| Formula | Case | Method | Remark | Transition-state energy (relative to the separated reactants) [eV] | Activation barrier (from the adsorbed state) [eV] |
|---|---|---|---|---|---|
| a-SiO2 with a surface OH coverage of 4.1 per nm² | reaction O-[C3H9Si]* + Ru(EtCp)2 → O-Ru(EtCp)* + [C3H9Si]EtCp (Ru(EtCp)2 = bis(ethylcyclopentadienyl)ruthenium) at a full inhibitor layer of (dimethylamino)trimethylsilane (bound by SiMe3(NMe2) + H* → SiC3H9* + C2H7N; 2.8 per nm²), 1.45 nm² cell | rev-vdW-DF2//r²SCAN+rVV10 | not checked against measurements; from a constrained structure, not a true saddle; one patch of a glass that a learned potential made; the slab has a lower form | 4.28 | 4.84 |